DFT results

We ran r2SCAN+rVV10 on triclinic RbAlBr₆ (rubidium aluminum bromide) in P1 and found that its enthalpy of formation is -1.16 eV/atom.
When cubic intermetallic Au₂TiAl in Fm-3m is calculated with DFT (r2SCAN), the enthalpy of formation is -0.46 eV/atom.
We ran DFT (r2SCAN) on LaPd2Sb2 in P4/nmm and found that its enthalpy of formation is -0.95 eV/atom.
When L12 PdCu₃ is calculated with DFT (r2SCAN), the enthalpy of formation is -0.10 eV/atom.
We ran DFT (r2SCAN) on orthorhombic tungsten(V) oxide (W₂O₅) in Cmmm and found that its enthalpy of formation is -2.19 eV/atom. As measured, W2O5 (phase not stated) has a formation enthalpy of -1419.2 kJ/mol.
We ran DFT (r2SCAN) on orthorhombic intermetallic TiCoPt in Cmcm and found that its enthalpy of formation is -0.61 eV/atom.
We ran DFT (r2SCAN) on CoRuO4 in Cmmm and found that its enthalpy of formation is -1.19 eV/atom.
When rhombohedral Tl₄HfTe₄ (thallium hafnium telluride) in R-3 is calculated with r2SCAN+rVV10, the enthalpy of formation is -0.57 eV/atom.
We ran r2SCAN+U+rVV10 on beta-dicobalt diphosphate and found that its enthalpy of formation is -2.10 eV/atom.
When tetragonal HfZrSb (hafnium zirconium antimonide) in I4/mmm is calculated with DFT (r2SCAN), the enthalpy of formation is -0.65 eV/atom.
When monoclinic Ba₄Si₃Br₂ in P2₁/m is calculated with r2SCAN+rVV10, the enthalpy of formation is -1.15 eV/atom.
We ran r2SCAN+U on monoclinic GaV₃O₈ (gallium vanadium oxide) in Cm and found that its enthalpy of formation is -2.33 eV/atom.
When Ca2NdRuO6 in Pc is calculated with r2SCAN+rVV10, the enthalpy of formation is -2.76 eV/atom.
We ran DFT (r2SCAN) on triclinic Ca₅Y₃Mn₃Ti₅O₂₄ in P1 and found that its enthalpy of formation is -3.28 eV/atom.
We ran DFT (r2SCAN) on hexagonal Nb₃Fe₃Be₂B (niobium iron beryllium boride) in P-62m and found that its enthalpy of formation is -0.24 eV/atom.
When cubic K₆MgCl₈ (potassium magnesium chloride) in Fm-3m is calculated with DFT (r2SCAN), the enthalpy of formation is -2.22 eV/atom.
We ran r2SCAN+U+rVV10 on O1-nickel(IV) oxide in P-3m1 and found that its enthalpy of formation is -0.67 eV/atom.
When wolframite-type zinc molybdenum oxide is calculated with DFT (r2SCAN), the enthalpy of formation is -1.98 eV/atom. Experiment gives ZnMoO4 (P-1) a formation enthalpy of -1139.7 kJ/mol.
When half-Heusler TiFeSb is calculated with DFT (r2SCAN), the enthalpy of formation is -0.36 eV/atom.
We ran DFT (r2SCAN) on rhombohedral La₂MgGeO₆ in R-3 and found that its enthalpy of formation is -3.12 eV/atom.
When Magnéli phase V₆O₁₁ is calculated with hybrid DFT (HSE06), the enthalpy of formation is -2.64 eV/atom. In experiments on it, the formation enthalpy is -4096.8 kJ/mol, or -2.4977 eV/atom (298 K).
When Ti2Co in Fd-3m is calculated with DFT (r2SCAN), the enthalpy of formation is -0.21 eV/atom.
When Fe2MnSi in Fm-3m is calculated with DFT (r2SCAN), the enthalpy of formation is -0.18 eV/atom.
When Os3Rh in P-6m2 is calculated with DFT (r2SCAN), the enthalpy of formation is 0.01 eV/atom.